Calculated properties

CuMg2W4SbO16 (space group P2/c, #13) by HSEsol -> E_f -2.12 eV/atom
Fe2AsSe3 (space group P21/c, #14) by r2SCAN -> E_f -0.25 eV/atom
Pt3PbSn5 (space group Cmce) by r2SCAN -> E_f -0.39 eV/atom
LiZr2N3 (space group P3112, #151) by r2SCAN -> E_f -1.66 eV/atom
ordered Cs1.75Li0.25PtBr2Cl4 (space group P-4m2, #115) by HSEsol -> E_f -1.31 eV/atom
SmBN2 (space group R-3c, #167) by r2SCAN -> E_f -1.59 eV/atom
Sn(TeO3)2 (space group Pa-3, #205) by r2SCAN -> E_f -1.32 eV/atom
CsSc9Ir8Pt4Al5Te2 (space group Pmmm, #47) by r2SCAN -> E_f -1.15 eV/atom
TiRu3Al2 (space group P-3m1, #164) by revTPSS -> E_f -0.71 eV/atom
Ba3Ge2Se2 (space group Amm2, #38) by r²SCAN+rVV10 -> E_f -1.48 eV/atom
RaHf2N3 (space group P-3m1, #164), NSP calculation by r2SCAN -> E_f -1.49 eV/atom
SrRuSi (space group P4/nmm, #129) by r2SCAN -> E_f -0.65 eV/atom
Zr3TaC3Bi2 (space group P3m1, #156) by r2SCAN -> E_f -0.75 eV/atom
Sc2Re3Al (space group P63/mmc, #194) by r2SCAN -> E_f -0.44 eV/atom
Mn2As (space group Pnma, #62) by r2SCAN -> E_f -0.34 eV/atom
Ni (space group P4132, #213) by r2SCAN -> E_f 0.11 eV/atom
Y7InN7 (space group P4/mmm) by PBEsol -> E_f -1.66 eV/atom
MgMo2O7 (space group Pa-3, #205) by r2SCAN -> E_f -2.32 eV/atom
CaIn2Te2 (space group R-3m, #166) by r²SCAN+rVV10 -> E_f -0.89 eV/atom
La4ThO5Te3 (space group P4/nmm, #129) by r2SCAN -> E_f -3.21 eV/atom
Np4CN3 (space group P4/mmm, #123) by r2SCAN -> E_f -1.22 eV/atom
beta-GaAlO3 by r²SCAN+rVV10 -> E_f -2.75 eV/atom
LaBN2 (space group P-1, #2) by r2SCAN -> E_f -1.56 eV/atom
Zr3H5 (space group C2/m, #12) by r2SCAN -> E_f -0.59 eV/atom